Calculated properties

bare Cu(111) surface, full inhibitor layer of 1,2-ethanedithiol (bound by ethanedithiol → C2H5S2* + ½ H2), grafting density 6.1 molecules/nm², 1.48 nm² simulation cell by r2SCAN+rVV10 -> mean length of the S-Cu bonds to the surface 2.31 Å, mean Bader charge of a molecule's largest adsorbed fragment -0.41 e, change in the cell's dipole moment from the uninhibited surface (positive if its positive end points outward) 0.31 e Å